{"formula": "ordered PbSe0.75S0.25", "sg": "Pm-3m", "xc": "LDA", "alloy formation enthalpy from the Fm-3m parent compounds PbSe and PbS [meV/atom]": 9.058}